At the r2SCAN+rVV10 on rescaled r2SCAN geometries level, Ar at a vacancy trap on the Sc sublattice of cubic intermetallic ScAl (Pm-3m, cubic) (Ar with 8 Al and 6 Sc neighbors) (remark: not checked against measurements) shows a binding energy of interstitial Ar to the vacancy (positive if they attract, without zero-point energy) of 3.75 eV and a binding energy of interstitial Ar to the vacancy (positive if they attract, with zero-point energy from r2SCAN) of 3.76 eV.